Calculated properties

| Crystal | Space group | System | Method | Remark | Result | experimental value |
|---|---|---|---|---|---|---|
| Mg2CdSnO4 | Pm | - | HSE06@PBE | - | computed minimum direct energy gap 1.536 eV | - |
| MnFeCo6 | P4/mmm | -1.2% biaxial strain parallel to (100) | PET-OMat-S (machine-learned potential) | - | average volume per atom 10.1 Å^3/atom | - |
| WC-type NbN | - | - | LDA | - | unit cell dimension a 2.919 Å; c-axis lattice parameter 2.840 Å; crystal density 8.471 g/cm3; mean nearest-neighbour (NN) spacing 2.204 Å; minimum first-shell distance around Nb 2.204 Å; maximum distance from Nb to its first-shell neighbors 2.204 Å | a = 2.95, c = 2.772 Å (WC type, N-deficient, NbN0.80-NbN0.90); NbN (δ, cubic, B1 (rock-salt), Fm-3m): density 8.47 g/cm³ (calculated from X-ray lattice constants) |
| Fe3Ag | Pm-3m | - | r²SCAN | - | DOS within ~0.2 eV of EF 0.960 states/eV per atom; spin polarization near the Fermi level -74.53 %; elastic stiffness coefficient c11 121.2 GPa; elastic stiffness coefficient c12 128.2 GPa; elastic stiffness coefficient c44 3.93 GPa; largest atomic spin magnetic moment 3.038 μ_B | - |
| CdZn5SeTe5 | P3m1 | +1.6% biaxial strain parallel to (11-20) | PBEsol | - | unit cell dimension a 4.312 Å; c-axis lattice parameter 21.54 Å; crystal density 5.617 g/cm3; mean nearest-neighbour (NN) spacing 2.613 Å; minimum first-shell distance around Cd 2.759 Å; maximum distance from Cd to its first-shell neighbors 2.814 Å | - |
| In3Al2N4Sb | Cm | - | PBEsol | - | average volume per atom 16.1 Å^3/atom | - |
| CuIn4 | I4/mmm | +3% uniaxial strain along [001] | PBE | - | average volume per atom 23.8 Å^3/atom | - |
| MnVBi2Br2 | Pm | - | SevenNet-0 (machine-learned potential) | not the ground state | formation energy from the elements -0.22 eV/atom | - |
| GeBi2S2Te2 | - | 2D sheet, uniaxial strain εyy = +3.2%, y in-plane and ⊥ shortest lattice vector | PBE | doubtful | EA 4.93 eV | - |
| CoRuSi4 | P4/mmm | - | r²SCAN | - | electronic density of states at the Fermi level N(EF) 0.358 states/eV per atom | - |
| CoPt3Ge4 | Pm | +1.6% biaxial strain parallel to (010) | PBE | - | average volume per atom 16.1 Å^3/atom | - |
| HfTiZr2O8 | P-1 | +1.5% biaxial strain parallel to (001) | PBEsol | - | strain energy per atom 5.300 meV/atom; average in-plane stress (tensile positive) 4.901 GPa | - |
| CuSnO3 | R-3 | - | MACE-MPA-0 (machine-learned potential) | without LO-TO splitting | highest-frequency Γ mode without LO–TO splitting 523 cm⁻¹ | - |
| CaAl2HfO6 | R32 | at 2.5 gigapascals | r²SCAN | - | ΔV/V0 -1.219 % | - |
| BaSc2ZrS4 | C2/m | +0.75% biaxial strain in the (001) plane | MACE-MPA-0 (machine-learned potential) | - | strain energy per atom 0.952 meV/atom; average in-plane stress (tensile positive) 0.903 GPa | - |
| ordered Mg0.5Zn0.5O | R3m | -4.5% biaxial strain parallel to (0001) | PBE | - | lowest ω_opt(Γ) (< 0 if imaginary) 102.2 cm⁻¹; average high-frequency dielectric constant 3.759; isotropically averaged refractive index n(λ → ∞) 1.939 | - |
| SnGe2Pb2 | R3m | - | PBE | - | average volume per atom 34.0 Å^3/atom | - |
| TaNb2WC2 | P3m1 | ordering with P3m1 symmetry, 20% of pairs unlike | PET-OMAD-S (machine-learned potential) | - | relative energy vs. the P3m1 ordering with 40% heteroatomic pairs 1.119 meV/atom | - |
| Ag2GaAlS4 | I-4 | - | PET-OMAD-S (machine-learned potential) | - | elastic stiffness coefficient c44 21.68 GPa | - |
| Ca2Pb3Sn3 | P-4m2 | - | revPBE | doubtful | DOS within ~0.2 eV of EF 0.423 states/eV per atom | - |
| Pb2ZrTiO6 | Pmm2 | - | PBEsol | without LO-TO splitting | highest-frequency Γ mode without LO–TO splitting 714 cm⁻¹ | - |
| ordered In0.25Ga0.75P | R3m | +1.6% biaxial strain parallel to (11-20) | PBEsol | - | electron effective mass m* 0.08 mₑ | - |
| Ba2ScTaO6 | Amm2 | -0.5% strain applied along the [010] axis | PBE | - | strain energy per atom 0.284 meV/atom; uniaxial tensile stress (negative in compression) -1.051 GPa | - |
| LaZrBr2 | - | 2D sheet, biaxial strain ε∥ = +3.6% | PBEsol | doubtful | workfunction 4.31 eV | - |